DFT results

We ran r²SCAN+rVV10 on one CO2 molecule in amorphous SiO2 (at one cell's bottleneck, in a ring of 9 Si and 9 O atoms, centred 2.19 Å from the nearest atom of the undisturbed glass, closest contact C to O 2.53 Å, at the transition state) (remark: a learned potential made the glass) and found that its 7th highest harmonic frequency of the guest (host atoms fixed) is 190 cm^-1 and its 8th highest harmonic frequency of the guest (host atoms fixed) is 100 cm^-1. When interstitial Ru in monoclinic HfO2 in P21/c (net spin 1 μB at charge -1 and 0 μB at charge -2) is calculated with DD-r²SCAN (remark: one charge is never the lowest (negative U); such values missed their lab check), the classical (Franck-Condon) emission energy for radiative electron capture at charge -1 is 0.26 eV and the vertical defect-to-conduction-band transition energy, initial charge -2 is 2.24 eV. We ran r2SCAN meta-GGA on a Ga atom (bonded to 5 O; 3.87 Å from the defect) at an O vacancy holding two H (charge 0; as two H on metals; the missing O was bonded to 1 In and 2 Ga; nearest metals Ga at 1.9 Å, Ga at 2.0 Å, In at 2.2 Å, In at 3.2 Å and Ga at 3.2 Å) in amorphous ternary oxide containing indium and gallium in a mole ratio of 1 to 1 (remark: not checked against measurements; a learned potential made the glass; with the core hole its sign may differ) and found that its initial-state Ga 1s core-level binding energy shift relative to the Ga average in the defect-free film is 0.00 eV and its Ga 1s BE shift (initial state only, same atom, defective minus pristine) is -0.01 eV. When Sb(OEt)3 adsorbed on bare Cu(111) (coverage 0.67 × 10¹⁴ cm⁻², molecular state) is calculated with vdW-DF2 (remark: the same calculation in r2SCAN+rVV10 missed its lab check; partly dissociated, with a bond stretched by over 18%), the binding energy to the surface (negative if bound) is -1.06 eV. When Al(acac)(CH3)2/Ni(111) (acac: acetylacetonate) is calculated with rev-vdW-DF2 (remark: some starts fell apart, so it may be short-lived), the d_min(C–Ni), adsorbate C to surface Ni is 2.02 Å, the d_min(O–Ni), adsorbate O to surface Ni is 2.02 Å, the largest Al-C bond length inside the adsorbate is 1.97 Å, the largest C-C bond length inside the adsorbate is 1.51 Å, the Al-O bond length of the adsorbed species is 1.86 Å and the largest C-O bond length inside the adsorbate is 1.40 Å. When the gas-phase dissociative ionization e⁻ + WH2Cl2 → WH2Cl + Cl⁺ + 2 e⁻ is calculated with B2GP-PLYP-D3(BJ)//ωB97X-D3(BJ) (remark: not checked against measurements), the 0 K thermochemical threshold energy is 17.41 eV. We ran r²SCAN+rVV10 on an O atom (bonded to H and C, and to Si of the surface; donating an H bond to O) of intact adsorbed hexafluoroacetylacetone (enol) on bare, unpassivated NiSi(010) (space group No. 62, Pnma setting, b shortest) (coverage 0.89 × 10¹⁴ cm⁻²) (remark: the thin slab distorts; the surface is metastable, as it has a lower form) and found that its interatomic distance between bonded O and H atoms is 1.04 Å, its interatomic distance between bonded O and C atoms is 1.49 Å, its bond length between adsorbate O and surface Si is 1.83 Å, its H···A contact length of the donated hydrogen bond (A = O) is 1.50 Å and its z − z(top heavy atom of the adsorbate-free surface) is 1.5 Å. When the gas-phase reaction WCl5 + SiH4 → WHCl4 + SiH3Cl is calculated with r²SCAN-D4//PBE0-D3(BJ) (remark: not checked against measurements; spin-orbit coupling is treated only roughly), the enthalpy of activation at 298 K (one step, relative to separated reactants) is 62.6 kJ/mol.